DFT results

Crystal & Space group & Theory & Remark & Energy relative to the composition-weighted average of ScNbSi and LuNbSi in their P4/nmm forms [meV/atom] \\
\hline
LuNb₂ScSi₂ & #99 & hybrid DFT (HSE06) & doubtful: it includes the strain energy of another functional's geometry & 4.616 \\
LuNb₄Sc₃Si₄ & #107 & r2SCAN-L & doubtful: it includes the strain energy of another functional's geometry & 2.833 \\